formula; symmetry; case; functional; remark; result
monoclinic Sn4PbGeS2Te4; Cm, no. 8; -; DFT (r2SCAN); doubtful; orientationally averaged effective hole mass (harmonic average) 0.674 m_0
cubic ZrNiCuAl; F-43m, no. 216; (001) biaxial strain, ε = +1.5%; DFT (r2SCAN); -; "electronic density of states near the Fermi level (within about 0.2 eV) 0.430 states/eV per atom; mean Fermi speed 3.787 10⁵ m/s; elastic strain energy 3.404 meV per atom; mean in-plane stress σ∥ (positive = tensile) 2.689 GPa"